Computed values

Q: What does HSE06+D3(BJ)//r2SCAN+rVV10 give for a 4-atom Zn cluster on bare α-Al2O3(0001) (lowest form found, unreacted with the surface) (remark: the same calculation in r2SCAN+rVV10 missed its lab check; the program warned about an electronic state)?
A: The binding energy per atom relative to isolated adatoms (positive = bound) is 0.41 eV.

Q: What does ωB97M-V/SMD//B3LYP-D4 give for the aqueous Si(NH2)2(OH)-OSiH3 + H3PO4 reaction (Si–O cleavage, silicon oxynitride cluster model) (extra explicit waters: 3, etchant: 1 M, mechanism: associative) (remark: this method missed its lab check; the change with temperature is unreliable; probably overstates the barrier, as another protonated group would leave first; a lower path may exist)?
A: The Gibbs free energy barrier at 80 °C (largest rise from the reactants or any preceding minimum) is 72.9 kJ/mol, the lg(k/s⁻¹) per bond from Eyring theory at 80 °C and c(etchant) = 1 mol/L is 2.1, the Gibbs free energy barrier at 160 °C (largest rise from the reactants or any preceding minimum) is 73.7 kJ/mol and the lg(k/s⁻¹) per bond from Eyring theory at 160 °C and c(etchant) = 1 mol/L is 4.1.

Task: estimate the PBE0-D3(BJ)/SMD//B3LYP-D4 result for the reaction of the H2F3⁻ anion with Si(OSiH3)F2–OSiH3 (model compound for SiO2) that cleaves the Si–O linkage in water (3 added explicit waters, c(etchant) = 1 mol/L, associative path instead of the lowest path located) (remark: this method missed its lab check).
Answer: Gibbs free energy barrier at 25 °C (largest rise from the reactants or any preceding minimum) 43.7 kJ/mol

Task: estimate the r²SCAN result for Ge on Si's site next to interstitial H in beta-Si3N4 (P63/m) (charge +1, C1 symmetry, atom: the defect's H, with 1 N as neighbours).
Answer: highest local vibrational mode (LVM) frequency with only this atom allowed to move 2393 cm⁻¹, second-highest vibrational wavenumber from the single-atom partial Hessian (all other atoms frozen) 1369 cm⁻¹ and lowest principal Einstein frequency of the atom with the rest of the lattice held fixed 1347 cm⁻¹

Task: estimate the harmonic transition-state theory on rev-vdW-DF2 result for the surface reaction Ti(C6H6)(NH3)_ads → Ti(C6H6)_ads + NH3_ads at the N/Ti-terminated (100) surface of TiN (remark: this method missed its lab check on barriers; the saddle has no imaginary mode on a rigid slab).
Answer: lg(k_fwd/s⁻¹) at 200 °C 9.6, lg(k_fwd/s⁻¹) at 300 °C 10.1, lg(k_fwd/s⁻¹) at 400 °C 10.5 and log10 of the site-normalized backward rate constant in s⁻¹ at unit coverages, 300 °C 10.3

Task: estimate the LAK on r2SCAN geometries result for a Zn atom (bonded to 5 O; to 4 O without the defect; 2.62 Å from the defect) at interstitial H (charge -1; as a hydroxyl; nearest metals Ga at 2.6 Å, Zn at 2.6 Å, Zn at 2.8 Å, In at 2.9 Å and In at 3.1 Å) in amorphous InGaZnO4 (a-InGaZnO4) (remark: such values missed their lab check; a learned potential made the glass; metals trap two of the electrons, and in HSE06 such forms are almost never as stable as charge +1).
Answer: ⁶⁷Zn quadrupole coupling constant (C_Q) 17.3 MHz

Task: estimate the B2GP-PLYP-D3(BJ)//ωB97X-D3(BJ) result for the gas-phase ion-pair formation e⁻ + MoO2Cl(OiPr) → MoO2(OiPr)⁺ + Cl⁻ + e⁻ (remark: not checked against measurements).
Answer: 0 K thermochemical limit for the reaction 9.04 eV

Task: estimate the DFT-LDA result for tetragonal (P42/nmc) ZrO2 with N on 3.12% of the anion sites and compensating vacancies on 1.56% of the O sites (clamped to the polar phase's (111) plane at 0% biaxial strain, in its own lowest orientation, Zr32O61N2 cell) (remark: not checked against measurements).
Answer: smallest pseudocubic lattice constant 5.043 Å, intermediate pseudocubic lattice parameter 5.044 Å and max(a_pc, b_pc, c_pc) 5.112 Å

Task: estimate the HSE result for the C_B defect in cubic boron nitride (lowest-energy configuration for each charge state) (remark: not checked against measurements).
Answer: ε(-1/+1) − E_v 5.21 eV, linear pressure coefficient of ε(+1/-1) − E_VBM 15 meV/GPa and ∂(E_CBM − ε(+1/-1))/∂P -11 meV/GPa

Q: What does rev-vdW-DF2 give for the reaction SiCH3* + H* → CH4* + Si* on Si-terminated C54-TiSi2(111) (remark: this method missed its lab check)?
A: The activation energy E_a (reference: reactants adsorbed separately) is 2.19 eV.

Q: What does ωB97X-D3(BJ) give for gaseous WBr5?
A: The molecular dipole moment is 1.19 D.

Q: What does ωB97X-D3(BJ) give for gaseous WMe6⁻ (doublet, anion of: hexamethyltungsten)?
A: The distance between the central W atom and a coordinating C atom is 2.190 Å, the narrowest C–W–C angle is 79 ° and the widest C–W–C angle is 137 °.

Q: What does RPBE on rescaled rev-vdW-DF2 geometries give for a single Hf-for-Co substitution 2.1 Å under the mixed Al–Co termination of CoAl(110) (remark: the same calculation in rev-vdW-DF2 missed its lab check on pure metals)?
A: The substitution energy of Hf for Co relative to solid Hf and ferromagnetic bulk Co is 1.12 eV and the ΔE_seg (this site minus the equivalent site at 4.1 Å depth) is -1.32 eV.

Q: What does transition-state theory on r2SCAN+rVV10 (no better than guessing on published processes) give for the initial uptake of HfCl4 after the inhibitor 1-hexyne (100 Pa; a full layer wherever it stays) on bare W(110) versus amorphous Si3N4 with surface densities of 4.3 nm⁻² NH2 and 4.3 nm⁻² NH (precursor pressure at the surface 10 Pa) (remark: this method missed its lab check on sticking probabilities; first steps on ideal surfaces, not a film's selectivity; one patch of a glass that a learned potential made; the limits are for a further step that takes 1 s or no time; the slab has a lower form; this approach missed its lab check on selectivity; uptake on Si3N4 may be too high; uptake on W(110) is rough)?
A: The log10 uptake-rate ratio, W(110) over Si3N4, at 150 °C (lower bound) is -31.7, the log10 uptake-rate ratio, W(110) over Si3N4, at 250 °C (lower bound) is -29.1, the log10 uptake-rate ratio, W(110) over Si3N4, at 350 °C (lower bound) is -27.2, the upper limit of log10(R_W(110)/R_Si3N4) for uptake at 150 °C is -25.0, the upper limit of log10(R_W(110)/R_Si3N4) for uptake at 250 °C is -21.1 and the upper limit of log10(R_W(110)/R_Si3N4) for uptake at 350 °C is -18.4.

Task: estimate the ωB97M-V//ωB97X-D3(BJ) result for gaseous Ta(NtBu)(NEtMe)2⁻ (anion of: (tert-butylimido)bis(ethylmethylamido)tantalum).
Answer: spin degeneracy of the electronic ground state 1

Q: What does HSE06 on r2SCAN geometries give for the coherent (111) twin boundary in cadmium sulfide (CdS) (F-43m) (rotational twin, periodic images 34 Å apart) (remark: not checked against measurements; a shift away from the gap comes only from the repetition)?
A: The theoretical bandgap narrowing is -0.007 eV, the ΔE_v relative to the perfect crystal is 0.001 eV and the conduction-band-edge shift with respect to the defect-free crystal, ΔE_CBM is 0.008 eV.

Q: What does optB88-vdW//PBE0-D3(BJ) give for the gas-phase reaction CH3CHCHCCH → CH3CHCCCH + H (remark: not checked against measurements)?
A: The ΔH_rxn at 298 K is 397.2 kJ/mol.

Task: estimate the scalar-relativistic PBE0 result for the Nb + Re system (two neutral atoms in free space) (lowest-energy state found, with respect to the isolated atoms) (remark: not checked against measurements; lacks spin-orbit coupling, which matters here).
Answer: potential energy of interaction with the atoms 1.8 Å apart -2.638 eV and potential energy of interaction with the atoms 2 Å apart -3.779 eV

Q: What does RPBE-D3//r2SCAN+rVV10 give for CO adsorbed on H-terminated Si(100)-(2×1) with one H per dimer atom (coverage 0.85 per nm², reacted: its C on 2 Si, inserted into a surface bond, and in the surface 1 Si-Si bond opened) (remark: not checked against measurements; other products may be lower)?
A: The reactive adsorption energy E_ads vs. gas-phase adsorbate (more negative = stronger binding) is -0.21 eV.

Q: What does ωB97M-V/SMD//B3LYP-D4 give for the first transition state in the aqueous cleavage of the Ge-F bond of Ge(OH)3-F by OH⁻ (3 further explicit waters, etchant at 1 mol/L, associative path; at this point: Ge-O forms and 2 H transfers)?
A: The Wiberg bond index (WBI) for the Ge-F bond to the departing group is 0.58, the IAO net charge q(Ge) of the central atom is 1.79 e, the IAO charge q(F) of the leaving atom is -0.60 e and the WBI(Ge–O, forming) is 0.09.

Q: What does r2SCAN+rVV10//rev-vdW-DF2 give for the reaction CHNH2* → CHNH* + H* on Mo(110) (remark: the same calculation in rev-vdW-DF2 missed its lab check)?
A: The forward barrier E_a,fwd, referenced to the adsorbed reactant is 0.76 eV.

Q: What does PBE0-D3(BJ)//ωB97X-D3(BJ) give for the gas-phase protolysis Mo(CH2CHCH2)Cp(CO)2 + N2H4 → Mo(NH2NH)Cp(CO)2 + CH3CHCH2 (remark: the same calculation in ωB97M-V missed its lab check on transition metals' reaction enthalpies)?
A: The heat of reaction ΔH at 298 K is 17.1 kJ/mol.

Task: estimate the HSE06-D3(BJ)//r2SCAN+rVV10 result for the reaction SiCl3CH3(g) → SiCl2CH3* + Cl* (dissociative adsorption; SiCl2CH3 goes to the C atom and Cl to the Si atom) at an atom of a step's edge and the lower terrace's nearest (bare Si and bare C) on otherwise H-covered 4H-SiC(000-1) with bilayer steps (2.62 nm² cell) (remark: not checked against measurements).
Answer: binding energy before reaction (negative if bound) -0.79 eV and energy of the product relative to the separated reactants -1.56 eV

Task: estimate the a mean-field microkinetic model on r2SCAN+rVV10//rev-vdW-DF2 (worse than guessing on published processes) result for Mo3Si-on-Mo3Si(110) thermal ALD (Si-terminated starting surface, MoO2Br2 pulse then Si2H6 pulse) (doses: 10 Pa for 2 s then 100 Pa for 10 s, with 5 s purges) (remark: this model missed its lab check; some by-products' volatility is assumed; saturation is unsure, as dense layers rebuild the surface; no growth of Mo3Si, with solid SiO2 favoured; that may be false, as this functional puts deposition too far uphill; not yet steady).
Answer: net Mo growth per cycle at 100 °C 0.00 atoms/nm² and net Si growth per cycle at 100 °C 0.0094 atoms/nm²